Relaxed structures from a DFT study of the aqueous cleavage of the Ge-N bond of GeF3-NH2 (a cluster model of the oxidised surface of a nitride of Ge) by F⁻; 3 further explicit waters

They can include metastable forms and fragments. Learned potentials proposed many of the starting structures.

The reactants' complex (4 F, 1 Ge, 8 H, 1 N and 3 O atoms, charge -1, singlet), relaxed in B3LYP-D4 in a continuum of water:
17
pbc="F F F"
F -1.621 -2.291 0.765
Ge -1.936 -0.577 0.989
F -3.204 -0.581 2.184
F -2.74 -0.183 -0.512
N -0.615 0.555 1.351
F 1.289 0.283 -0.639
O 1.173 -2.346 -0.513
O -0.559 0.758 -2.45
O 3.032 2 0.269
H -0.254 0.442 2.301
H 0.152 0.486 0.648
H 0.306 -2.525 -0.118
H 1.224 -1.356 -0.558
H 0.147 0.587 -1.773
H -1.383 0.513 -2.002
H 2.63 2.873 0.154
H 2.361 1.362 -0.095

The products' complex (4 F, 1 Ge, 8 H, 1 N and 3 O atoms, charge -1, singlet), relaxed in B3LYP-D4 in a continuum of water:
17
pbc="F F F"
F -0.098 3.251 -0.348
Ge 0.687 1.613 0.034
F 2.14 2.133 -0.989
F 1.674 0.044 0.434
N -1.36 -1.513 -0.831
F 1.488 2.387 1.516
O -0.753 1.04 1.049
O -0.093 0.8 -1.463
O 0.557 -2.261 1.129
H -2.293 -1.3 -0.466
H -1.448 -2.178 -1.607
H -0.639 1.362 1.955
H 0.249 -2.212 2.047
H -0.772 -1.924 -0.073
H 0.544 0.771 -2.191
H 1.004 -1.396 0.961
H -0.886 -0.617 -1.156

An intermediate (4 F, 1 Ge, 8 H, 1 N and 3 O atoms, charge -1, singlet), relaxed in B3LYP-D4 in a continuum of water:
17
pbc="F F F"
F 1.366 -0.568 -2.249
Ge 0.262 0.183 -0.982
F 1.492 -0.168 0.328
F -0.94 0.66 -2.29
N 1.253 1.919 -1.352
F -0.738 1.166 0.247
O -0.614 -1.395 -0.614
O -0.954 -2.38 1.876
O -1.081 0.263 2.823
H 1.14 2.21 -2.327
H 0.909 2.679 -0.758
H -0.952 0.669 1.942
H 2.257 1.815 -1.173
H -0.809 -2.047 0.95
H -0.137 -2.847 2.105
H -1.417 -1.463 -1.152
H -1.036 -0.699 2.625

An intermediate (4 F, 1 Ge, 8 H, 1 N and 3 O atoms, charge -1, singlet), relaxed in B3LYP-D4 in a continuum of water:
17
pbc="F F F"
F 0.294 -0.837 -3.499
Ge 0.174 -0.84 -1.668
F 0.247 0.945 -1.695
F -1.523 -1.384 -1.814
N 1.673 -1.83 -1.458
F 1.535 0.257 1.59
O -0.151 2.088 2.442
O -0.114 -0.773 0.24
O -2.142 0.726 1.139
H 0.556 1.455 2.144
H 1.718 -2.386 -0.605
H 0.087 2.94 2.046
H 1.955 -2.374 -2.272
H -0.944 -0.279 0.499
H 0.695 -0.307 0.855
H -1.515 1.331 1.612
H -2.545 1.268 0.444

An intermediate (4 F, 1 Ge, 8 H, 1 N and 3 O atoms, charge -1, singlet), relaxed in B3LYP-D4 in a continuum of water:
17
pbc="F F F"
F -0.954 -2.974 0.181
Ge -0.147 -1.46 0.688
F 0.201 -2.244 2.318
F -0.502 -0.81 -1.042
N 1.676 -1.19 0.383
F 2.384 1.102 1.051
O -1.946 2.024 0.096
O -1.174 -0.243 1.473
O 0.049 1.712 -1.788
H 2.243 -1.855 0.915
H 2.08 0.144 0.774
H -1.295 2.051 -0.645
H -0.183 1.844 -2.719
H -2.811 1.943 -0.334
H -0.068 0.749 -1.627
H -1.462 0.497 0.883
H 1.908 -1.292 -0.608

An intermediate (4 F, 1 Ge, 8 H, 1 N and 3 O atoms, charge -1, singlet), relaxed in B3LYP-D4 in a continuum of water:
17
pbc="F F F"
F 0.808 2.695 0.678
Ge -0.501 1.533 1.052
F -1.538 2.939 1.545
F -0.662 0.902 2.72
N 0.862 0.09 0.773
F -1.04 -1.008 -1.616
O -1.63 1.037 -0.206
O -0.605 -2.446 0.501
O 1.394 -0.242 -2.096
H -0.053 -3.208 0.271
H 1.249 0.116 -0.188
H -1.372 0.225 -0.748
H 1.636 0.19 1.437
H 1.364 0.562 -2.635
H 0.443 -0.849 0.899
H -0.8 -1.993 -0.366
H 0.445 -0.542 -2.021

A reactant or product on its own (3 F, 1 Ge, 2 H and 1 N atoms, singlet), relaxed in B3LYP-D4 in a continuum of water:
7
pbc="F F F"
N 0.252 -0.089 -1.194
Ge 0.01 0.111 0.563
F 0.091 1.783 1.042
F 1.253 -0.697 1.476
F -1.459 -0.434 1.341
H 0.307 -1.072 -1.475
H -0.455 0.397 -1.753
